{"compound": "Mo4S5Se3", "space_group": "P3m1", "system": "neutral Mo vacancy (site 4 of 4), 36-atom cell, from the pure elements", "method": "LDA", "remark": "doubtful: it includes the strain energy of another functional's geometry", "defect formation energy [eV]": 5.90}
{"compound": "Ti3V2CN4", "space_group": "I4mm", "system": "neutral Ti vacancy (site 3 of 3), 50-atom cell, from the pure elements", "method": "HSE06", "remark": "doubtful: it includes the strain energy of another functional's geometry", "defect formation energy [eV]": 4.08}
{"compound": "Bi4As2S3", "space_group": "P-3m1, #164", "system": "neutral missing sulfur atom (3-fold site), 36-atom cell, chemical potentials of the pure elements", "method": "r2SCAN+D3(BJ)", "defect formation energy [eV]": 1.80}
{"compound": "Sc3InAl2N6", "space_group": "C2/m, #12", "system": "neutral missing aluminum atom, 36-atom cell, chemical potentials of the pure elements", "method": "r2SCAN+D3(BJ)", "defect formation energy [eV]": 8.34}